First-principles data

According to PBE, Hf$_{2}$CN (space group P4/mmm, tetragonal) has a density of 13.07 g/cm³, a mean distance to the nearest neighbour of 2.300 Å, a lattice constant a of 3.252 Å, a lattice constant c of 4.601 Å and a mean distance from the Hf site to its 6 nearest neighbours of 2.300 Å.